Calculated properties

Crystal & Symmetry & System & Method & Remark & Result \\
\hline
V3Mn & Pm-3n & neutral Mn vacancy, 32-atom cell & vdW-DF3-opt2 & - & electronic DOS in a window of about ±0.4 eV centered on the Fermi energy 1.143 states/eV per atom \\
monoclinic MgPd$_4$Sb & C2/m & neutral Sb-on-Pd antisite defect (next to 2 Mg, 7 Pd and 3 Sb), 36-atom cell & BEEF-vdW & - & electronic DOS in a window of about ±0.4 eV centered on the Fermi energy 0.370 states/eV per atom \\
tetragonal CuIn$_2$ & I4$_1$/acd & - & r²SCAN+D3(BJ) & - & electronic DOS in a window of about ±0.4 eV centered on the Fermi energy 0.275 states/eV per atom \\
trigonal Hf$_2$ZrC$_3$ & P$\bar{3}$m1 & neutral Zr vacancy, 36-atom cell & SCAN & - & electronic DOS in a window of about ±0.4 eV centered on the Fermi energy 0.284 states/eV per atom \\
hexagonal Ta$_4$CN$_3$ & P$\bar{6}$m2 & O atom occupying a N lattice site (site 1 of 2), 1 in 12 & BLYP & - & electronic DOS in a window of about ±0.4 eV centered on the Fermi energy 0.295 states/eV per atom \\
La2MnPt3As4 & P-4m2 & neutral Pt vacancy (4-fold site), 30-atom cell & r²SCAN & not the ground state & electronic DOS in a window of about ±0.4 eV centered on the Fermi energy 0.368 states/eV per atom; spin polarization P close to the Fermi level -15.70 %; cell spin magnetic moment 12.39 μ_B; highest spin moment of any atom 3.870 μ_B \\
monoclinic NbSnS$_3$Se & Pm & - & MVS & - & electronic DOS in a window of about ±0.4 eV centered on the Fermi energy 0.355 states/eV per atom \\
Sr2MgIr4Sb3 & C222 & - & r²SCAN+SOC & - & electronic DOS in a window of about ±0.4 eV centered on the Fermi energy 0.484 states/eV per atom \\
Al8Mn4Y & I4/mmm & neutral Y-on-Al antisite (12-fold site), 26 atoms per supercell & r²SCAN & - & electronic DOS in a window of about ±0.4 eV centered on the Fermi energy 0.620 states/eV per atom \\
cubic Ti$_3$Ga$_2$N & P4$_1$32 & neutral Ti vacancy, 24-atom cell & HSE & - & electronic DOS in a window of about ±0.4 eV centered on the Fermi energy 0.394 states/eV per atom \\
tetragonal Ta$_2$IrCo$_2$ & P4/mbm & - & r²SCAN & - & electronic DOS in a window of about ±0.4 eV centered on the Fermi energy 0.822 states/eV per atom \\
tetragonal ZrPt$_6$Ag & P4/mmm & neutral Pt vacancy (next to 4 Ag and 8 Pt), 32-atom cell & r²SCAN & - & electronic DOS in a window of about ±0.4 eV centered on the Fermi energy 0.744 states/eV per atom \\